Computed values

r²SCAN gives Cl substituting for O (Cl(O)) in bromellite (BeO) (charge state +1) a Cl–Be distance to the 3 nearest Be neighbors of 1.99 angstrom, a radial force constant k_r between Cl and each of its 3 nearest Be neighbours of 5.5 eV/Å², an interatomic distance r(Cl–Be) to the 4th closest Be atom of 2.04 angstrom and a Cl–Be stretching force constant for the 4th nearest Be atom of 3.6 eV/Å².